{"formula": "CaYAgTe2S", "sg": "No. 63", "xc": "r2SCAN+rVV10 shifted to the HSE06 gap", "calculated blueshift of the absorption onset from the bandgap [eV]": 0.55, "optical absorption edge at 10 μm⁻¹ (direct transitions only) [eV]": 2.84, "direct-transition absorption coefficient α(589 nm) [per μm]": 1.7, "ideal solar cell efficiency η (thickness L = 0.5 μm, direct absorption) [%]": 15.5}
{"formula": "YMgPd4Zn2", "sg": "No. 166", "xc": "r²SCAN", "yttrium 4d occupation number per atom": 2.1, "band center ε_4d − EF of occupied Y states [eV]": -2.86, "palladium 4d occupation number per atom": 9.5, "band center ε_4d − EF of occupied Pd states [eV]": -3.29, "zinc 3d occupation number per atom": 10, "band center ε_3d − EF of occupied Zn states [eV]": -7.34}
{"formula": "RbTlIBr", "sg": "No. 123", "xc": "r2SCAN + SOC", "valence-band spin splitting [meV]": 0.00, "valence-band spin-splitting coefficient α [eV Å]": 0.00, "conduction-band spin splitting [meV]": 0.00, "conduction-band spin-splitting coefficient α [eV Å]": 0.00}
{"formula": "Y3Rh4B4C3", "sg": "No. 139", "xc": "r²SCAN", "Rh-site Vzz [×10²¹ V/m²]": 9.37, "asymmetry parameter of the electric field gradient at Rh": 0.03}
{"formula": "TaPtAl", "sg": "No. 107", "xc": "r²SCAN", "plasma frequency [eV]": 3.70, "root-mean-square Fermi velocity [×10⁵ m/s]": 4.77, "bulk resistivity × electron mean free path [×10⁻¹⁶ Ω m²]": 20.5, "lowest Drude plasma frequency [eV]": 3.68, "maximum plasma energy ħω_p [eV]": 3.71, "product of bulk resistivity and mean free path (ρ0λ) along the optimal axis [×10⁻¹⁶ Ω m²]": 17.6}
{"formula": "SrMn2F6", "sg": "No. 162", "xc": "r2SCAN+U", "hydrostatic pressure coefficient of the energy gap [meV/GPa]": -3.8, "calculated volume deformation potential of the band gap aV [eV]": 0.25, "calculated direct-gap volume deformation potential aV [eV]": -0.19, "d ln M/d ln V": 0.00, "bulk modulus [GPa]": 64.0}
{"formula": "Sr6Mg7H26", "sg": "No. 12", "xc": "r²SCAN", "E(VB) − E(VB−1) [eV]": 0.33}
{"formula": "Gd3CoNi", "sg": "C2/m", "xc": "r²SCAN", "N_5d(EF) of Gd in states/(eV·Gd atom)": 0.77, "N_4f(EF) of Gd in states/(eV·Gd atom)": 0.026, "N_3d(EF) of Co in states/(eV·Co atom)": 0.48, "N_3d(EF) of Ni in states/(eV·Ni atom)": 0.38}